wurtzite beryllium oxide, B dopant on a Be site neighboring a B dopant on a Be site, charge -2, atom: B with 2 O at 1.40 to 1.62 Å, 1 B at 1.53 Å and 2 Be at 1.97 to 1.99 Å, part of the defect by PBEsol ΔSCF on r2SCAN geometries (remark: such values missed their lab check, which had only other elements) -> B 1s core-level binding energy shift relative to substitutional B on the Be site in charge state +1 -6.56 eV